HSE06 ΔSCF on r2SCAN+rVV10 geometries predicts that an N atom (in a molecule with no bond to the surface; bonded to 2 C; accepting an H bond from O) of intact adsorbed 1,2,4-triazole on amorphous SiO2 with 4.1 OH per nm² (coverage 0.69 per nm²) (remark: not checked against measurements; one small patch, and a learned potential made the glass; the surface is metastable, as it has a lower form) has a core-level N 1s binding-energy shift (relative to N bonded to 2 C in gaseous triazole) of 0.32 eV.